[DFT (PBE)] (010)-oriented PbSr surface (space group Cmcm, #63), 6.2 Å film: surface energy σ = 0.31 J m-2
[Stillinger-Weber (force field)] (11-20)-oriented ordered CdS0.6Se0.4 surface (space group R3m, #160), 8.5 Å film: surface energy σ = 0.85 J m-2
[revPBE] (101)-oriented Fe2B surface (space group I4/mcm, #140), 8.0 Å film (remark: doubtful: it includes the strain energy of another functional's geometry): surface energy σ = 2.77 J m-2
[DFT (PBEsol)] zinc-blende BP (space group F-43m), (110) surface, 16.0 Å film: surface energy σ = 2.21 J m-2
[DFT (r2SCAN)] (100)-oriented NbGaO4 surface (space group I-4m2, #119), 7.6 Å film: surface energy σ = 0.71 J m-2
[PET-OMat-S+D3(BJ) (machine-learned potential)] (110)-oriented cubic GaAs surface, 22.4 Å film: surface energy σ = 0.80 J m-2 [measured: surface energy 0.73 J/m² (single crystal, (110) face, indentation bend fracture)]
[DFT (LDA)] (11-20)-oriented ordered Mg0.75Zn0.25O surface (space group R-3m, #166), 7.5 Å film (remark: doubtful: it includes the strain energy of another functional's geometry): surface energy σ = 2.37 J m-2
[SevenNet-0+D3(BJ) (machine-learned potential)] GeSnO4 (space group P21/c), (001) surface, 10.3 Å film: surface energy σ = 1.53 J m-2
[PET-MAD-S 1.6 (machine-learned potential)] (11-20)-oriented ordered In0.5Ga0.5N surface (space group P3m1, #156), 8.3 Å film: surface energy σ = 1.42 J m-2
[DFT (PBEsol)] (11-20)-oriented MoHfN2 surface (space group P-6m2, #187), 5.9 Å film: surface energy σ = 1.88 J m-2
[MACE-MPA-0 (machine-learned potential)] (11-20)-oriented Ga2CO surface (space group P3m1, #156), 5.0 Å film: surface energy σ = 0.88 J m-2
[PET-MAD-S 1.6 (machine-learned potential)] (001)-oriented In2Ca3As4 surface (space group Pnnm, #58), 6.5 Å film: surface energy σ = 0.94 J m-2
[DFT (PBEsol)] (110)-oriented ordered Zr0.5Ti0.5O2 surface (space group C2/m, #12), 3.6 Å film: surface energy σ = 0.60 J m-2
[MACE-MPA-0 (machine-learned potential)] Heusler VMn2Al (space group Fm-3m), (110) surface, 10.1 Å film: surface energy σ = 2.34 J m-2
[DFT (PBEsol)] NiZnSn2 (space group P-3m1), (10-10) surface, 3.6 Å film: surface energy σ = 0.89 J m-2
[EAM (force field)] (101)-oriented CoTa2 surface (space group I4/mcm, #140), 5.7 Å film: surface energy σ = 2.29 J m-2
[DFT (PBE)] (11-20)-oriented Al2GaInN4 surface (space group P3m1, #156), 4.8 Å film (remark: doubtful: it includes the strain energy of another functional's geometry): surface energy σ = 1.67 J m-2
[DFT (LDA)] (11-20)-oriented Sn2IrCuIn2 surface (space group R-3m, #166), 9.0 Å film: surface energy σ = 0.95 J m-2
[PET-OMat-S (machine-learned potential)] (010)-oriented BiAgO2 surface (space group C2/m, #12), 5.3 Å film: surface energy σ = 0.42 J m-2
[PET-MAD-S 1.6 (machine-learned potential)] CuAl3 (space group C2/m), (010) surface, 8.3 Å film: surface energy σ = 1.23 J m-2
[DFT (PBEsol)] (100)-oriented orthorhombic MgGeN2 surface, 13.7 Å film: surface energy σ = 1.77 J m-2
[DFT (LDA)] (11-20)-oriented GaInSbAs surface (space group P3m1, #156), 4.3 Å film (remark: doubtful: it includes the strain energy of another functional's geometry): surface energy σ = 0.40 J m-2
[DFT (PBE)] (110)-oriented bcc Mo surface, 4.5 Å film: surface energy σ = 2.73 J m-2 [measured: Mo (Im-3m): mean surface energy 1.96 J/m² (at melting point)]
[PET-OMat-S (machine-learned potential)] (100)-oriented Ni2LaAs2 surface (space group P4/nmm, #129), 6.4 Å film: surface energy σ = 0.90 J m-2
[PET-OMat-S (machine-learned potential)] (10-10)-oriented ordered Sn0.5Ge0.5 surface (space group P63/mmc, #194), 10.7 Å film: surface energy σ = 0.37 J m-2
[PW91] WC-type NbN (space group P-6m2), (11-20) surface, 10.2 Å film (remark: doubtful: it includes the strain energy of another functional's geometry): surface energy σ = 3.04 J m-2
[DFT (r2SCAN)] (010)-oriented BaNCSCl surface (space group P21/m, #11), 6.9 Å film (remark: doubtful: it includes the strain energy of another functional's geometry): surface energy σ = 0.34 J m-2
[DFT (PBE)] (11-20)-oriented Cd3SSeTe surface (space group P3m1, #156), 8.8 Å film: surface energy σ = 0.21 J m-2
[DFT (PBE)] (10-10)-oriented Co2Pd surface (space group P-3m1, #164), 9.1 Å film: surface energy σ = 1.85 J m-2
[BLYP] AlN (space group F-43m), (110) surface, 12.4 Å film (remark: doubtful: it includes the strain energy of another functional's geometry): surface energy σ = 2.26 J m-2
[DFT (PBE)] (0001)-oriented corundum-type Ti2O3 surface, 9.3 Å film: surface energy σ = 1.54 J m-2
[rSCAN] NiCo2SiGe (space group P3m1), (11-20) surface, 7.6 Å film (remark: doubtful: it includes the strain energy of another functional's geometry): surface energy σ = 1.87 J m-2